DFT results

| compound | symmetry | theory | result |
|---|---|---|---|
| BaNiCuGe2 | I-4m2 | r2SCAN meta-GGA | states at the Fermi level per eV per atom of its element (Ba 5d) 0.54; states at the Fermi level per eV per atom of its element (Ni 3d) 0.68; states at the Fermi level per eV per atom of its element (Cu 3d) 0.17; states at the Fermi level per eV per atom of its element (Ge 4s) 0.044; states at the Fermi level per eV per atom of its element (Ge 4p) 0.57 |
| hexagonal rubidium gadolinium fluoride Rb2GdF6 | P-62m | r2SCAN meta-GGA | states at the Fermi level per eV per atom of its element (Gd 5d) 0.008; states at the Fermi level per eV per atom of its element (Gd 4f) 0.70; states at the Fermi level per eV per atom of its element (F 2p) 1.37 |
| C11b Ti2Pd | - | r2SCAN meta-GGA | states at the Fermi level per eV per atom of its element (Ti 3d) 0.61; states at the Fermi level per eV per atom of its element (Pd 4d) 0.20 |
| tetragonal calcium ruthenium carbide CaRu2C2 | I4/mmm | r2SCAN meta-GGA | states at the Fermi level per eV per atom of its element (Ca 3d) 0.18; states at the Fermi level per eV per atom of its element (Ru 4d) 0.44; states at the Fermi level per eV per atom of its element (C 2p) 0.25 |
| orthorhombic protactinium uranium selenide Pa2U2Se7 | Imm2 | r2SCAN meta-GGA | states at the Fermi level per eV per atom of its element (Pa 6d) 0.058; states at the Fermi level per eV per atom of its element (Pa 5f) 0.39; states at the Fermi level per eV per atom of its element (U 6d) 0.15; states at the Fermi level per eV per atom of its element (U 5f) 0.58; states at the Fermi level per eV per atom of its element (Se 4p) 0.020 |
| Rh2AuAl8 | C2/m | r2SCAN meta-GGA | states at the Fermi level per eV per atom of its element (Rh 4d) 0.13; states at the Fermi level per eV per atom of its element (Au 5d) 0.066; states at the Fermi level per eV per atom of its element (Al 3p) 0.15 |
| orthorhombic intermetallic Pd6Cu5Ag | Cmmm | r2SCAN meta-GGA | states at the Fermi level per eV per atom of its element (Pd 4d) 0.44; states at the Fermi level per eV per atom of its element (Cu 3d) 0.20; states at the Fermi level per eV per atom of its element (Ag 4d) 0.082 |
| hexagonal hafnium nickel antimonide HfNiSb | P-6m2 | r2SCAN meta-GGA | states at the Fermi level per eV per atom of its element (Hf 5d) 1.17; states at the Fermi level per eV per atom of its element (Ni 3d) 0.59; states at the Fermi level per eV per atom of its element (Sb 5s) 0.015; states at the Fermi level per eV per atom of its element (Sb 5p) 0.11 |
| WCr3 | P4/mmm | r2SCAN meta-GGA | states at the Fermi level per eV per atom of its element (W 5d) 0.17; states at the Fermi level per eV per atom of its element (Cr 3d) 0.15 |
| Mo2NiRh | Pmmn | r2SCAN meta-GGA | states at the Fermi level per eV per atom of its element (Mo 4d) 0.68; states at the Fermi level per eV per atom of its element (Ni 3d) 0.42; states at the Fermi level per eV per atom of its element (Rh 4d) 0.46 |
| Sr2Ga7Sn | P-4m2 | r2SCAN meta-GGA | states at the Fermi level per eV per atom of its element (Sr 4d) 0.15; states at the Fermi level per eV per atom of its element (Ga 4s) 0.052; states at the Fermi level per eV per atom of its element (Ga 4p) 0.21; states at the Fermi level per eV per atom of its element (Sn 5s) 0.082; states at the Fermi level per eV per atom of its element (Sn 5p) 0.18 |
| Ti6VBi | Amm2 | r2SCAN meta-GGA | states at the Fermi level per eV per atom of its element (Ti 3d) 0.64; states at the Fermi level per eV per atom of its element (V 3d) 0.55; states at the Fermi level per eV per atom of its element (Bi 6s) 0.013; states at the Fermi level per eV per atom of its element (Bi 6p) 0.053 |
| Mn2Pd3Al | P2/m | r2SCAN meta-GGA | states at the Fermi level per eV per atom of its element (Mn 3d) 0.19; states at the Fermi level per eV per atom of its element (Pd 4d) 0.19; states at the Fermi level per eV per atom of its element (Al 3p) 0.49 |
| orthorhombic intermetallic TiPd3Cu | Cmcm | r2SCAN meta-GGA | states at the Fermi level per eV per atom of its element (Ti 3d) 0.81; states at the Fermi level per eV per atom of its element (Pd 4d) 0.16; states at the Fermi level per eV per atom of its element (Cu 3d) 0.086 |
| monoclinic intermetallic Ti2Au3Al | P2/m | r2SCAN meta-GGA | states at the Fermi level per eV per atom of its element (Ti 3d) 0.90; states at the Fermi level per eV per atom of its element (Au 5d) 0.092; states at the Fermi level per eV per atom of its element (Al 3p) 0.26 |
| Ir2CuZn3 | Cmmm | r2SCAN meta-GGA | states at the Fermi level per eV per atom of its element (Ir 5d) 0.23; states at the Fermi level per eV per atom of its element (Cu 3d) 0.034; states at the Fermi level per eV per atom of its element (Zn 3d) 0.010 |